[r2SCAN ΔSCF] InGaZnO4 (indium gallium zinc oxide) (No. 10), (Sn_Ga–Mg_Zn) defect complex, Ga and Zn ordered in rows, charge +1, atom: O with 1 Ga at 1.91 Å, 1 Mg at 1.99 Å, 1 Sn at 1.99 Å and 1 Zn at 2.41 Å, 2.0 Å from the defect (remark: such values missed their lab check): core-level O 1s binding-energy shift (relative to the same site in the perfect crystal) = 0.70 eV, core-level O 1s binding-energy shift (relative to the mean over O's sites in the perfect crystal) = 0.96 eV, initial-state part of the O 1s shift (relative to the same site in the perfect crystal) = 0.60 eV, final-state (screening) part of the O 1s shift (relative to the same site in the perfect crystal) = 0.10 eV
[PBEsol on rescaled r2SCAN geometries] TiSi (titanium monosilicide) (No. 62), C bound to the Si vacancy (remark: not checked against measurements): log10 of the vacancies per host atom needed to trap half of the C (100 °C) = -34.4, log10 of the vacancies per host atom needed to trap half of the C (400 °C) = -19.5, log10 of the vacancies per host atom needed to trap half of the C (800 °C) = -12.6
[r2SCAN meta-GGA] WSi2 (tungsten silicide) (No. 139), freestanding (101) thin film (t = 2.97 nm), 30 atomic layers, Si termination top and bottom, bulk-truncated d12(Si–W) = 0.99 Å, 300 K, I ∥ [010], site-projected within atomic spheres: share of the ballistic conductance (layer 7 from the top, Si) = 0.5 %, share of the ballistic conductance (layer 8 from the top, W) = 5.0 %, share of the ballistic conductance (layer 9 from the top, Si) = 0.4 %, share of the ballistic conductance (layer 10 from the top, Si) = 0.4 %, share of the ballistic conductance (layer 11 from the top, W) = 3.8 %, share of the ballistic conductance (layer 12 from the top, Si) = 0.3 %
[r2SCAN + Boltzmann transport with a constant mean free path] TlCu4S3 (thallium copper sulfide) (No. 123), geometry optimized at the r²SCAN level (remark: this method missed its lab check; so anisotropic that a polycrystal's value can lie far from the mean): ordinary weak-field Hall coefficient at 295 K (negative if electron-like) (field along a) = 6.15 ×10⁻¹⁰ m³/C, ordinary weak-field Hall coefficient at 295 K (negative if electron-like) (field along c) = 7.62 ×10⁻¹⁰ m³/C, ordinary weak-field Hall coefficient at 295 K (negative if electron-like) (averaged over directions) = 6.64 ×10⁻¹⁰ m³/C
[r2SCAN+rVV10] Hf0.5Zr0.5O2 (polar orthorhombic Pca2₁) doped with Er on 6.25% of the cation sublattice and charge-balanced by vacancies on 1.56% of O sites, Hf15Zr15Er2O63 SQS (one configuration), (001) film, in-plane strain 0% biaxial, single domain, long axis labelled 1, polarization axis labelled 3 with its sense taken from the fluorite parent (remark: not checked against measurements): piezoelectric constant d33,f of a clamped film (along its normal) = -3.71 pm/V
[r2SCAN-D4//PBE0-D3(BJ)] the gas-phase reaction P(OH)3 → P(OH)2 + OH (remark: not checked against measurements): bond dissociation enthalpy at 298 K = 423.0 kJ/mol
[PBEsol ΔSCF on r2SCAN+rVV10 geometries] bare RuAl(110) surface, surface Al atom (bonded to 6 Ru and 2 Al, and to O of the adsorbate; 0.1 Å above the adsorbate-free surface's top heavy atom) beside intact adsorbed CF3COOH, surface coverage 1.00 nm⁻² (remark: its lab check passed, but had no case like this; its calibration, in a metal, may not carry over): core-level Al 2p3/2 binding energy (from the Fermi level, calibrated to one measured line) = 72.33 eV
[rev-vdW-DF2//r2SCAN+rVV10] otherwise H-covered 4H-SiC(000-1), reaction AlCl3(g) → AlCl2* + Cl* (dissociative adsorption) at two neighbouring top atoms (bare C and bare C), 0.98 nm² cell (remark: not checked against measurements): adsorption energy before reaction (negative if bound) = -3.24 eV